* Zr3Se2Te4 (No. 164), neutral Va_Zr (next to 6 Se), vs. pure elements, 36 atoms/cell: MACE-MPA-0 (machine-learned potential) (remark: doubtful: it includes the strain energy of another functional's geometry) formation energy 6.14 eV
* MgV2O2F8 (C2/m), sheet, 2 layers: r2SCAN+D3(BJ) ionisation energy 10.22 eV
* ZnCoSr2O2Se2 (No. 8), neutral O_i, supercell of 32 atoms: hybrid DFT (HSE06) calculated widest DOS gap near the Fermi level E_F 2.878 eV, calculated electronic gap between occupied and empty levels 2.878 eV, total spin moment per cell 0.000 μB, largest atomic spin magnetic moment 2.442 μB
* Ag2HgGeSSe3 (Cm): hybrid DFT (HSE06) enthalpy of formation -0.30 eV atom⁻¹
* PdNi3PtZr (No. 160): DFT (r2SCAN) θ_D from the mean sound velocity 394.5 K
* Zr2C (P-3m1), neutral C vacancy, 27-atom cell: DFT (r2SCAN) average outward displacement of the defect's nearest neighbors 0.065 Å, largest displacement of a host atom 0.065 Å
* HgCu2SiS4 (No. 121): AM05 calculated bandgap energy 0.41 eV
* NbMo3Se6Te2 (P1), Bi substituting for Te (next to 1 Mo and 2 Nb), 1 in 4: rVV10 (remark: doubtful: it relaxed to a cell whose proportions differ from the given one's by over 8%) ΔE_sub 0.81 eV
* AlIn3As4 (No. 8), Ti_Al (site 2 of 2), 1 in every 6 substituted: DSH calculated widest DOS gap near the Fermi level E_F 1.002 eV, calculated electronic gap between occupied and empty levels 1.002 eV, total spin moment per cell 1 μB, largest atomic spin magnetic moment 0.940 μB
* Cu2AgAsSe2S2 (No. 42): OFR2 (remark: doubtful: it includes the strain energy of another functional's geometry) enthalpy of mixing ΔH_mix from the I-42m end members AgCu2AsS4 and AgCu2AsSe4 5.473 meV/atom
* Sn3IrMn2Sc3 (No. 38): DFT (r2SCAN) net magnetic moment μ 0.84 Bohr magnetons per atom
* In3S4 (No. 141), Cd_In (6-fold site), 1 in every 12 substituted: SCAN+rVV10 near-Fermi-level density of states (DOS, window half-width ≈ 0.4 eV) 0.272 states/eV per atom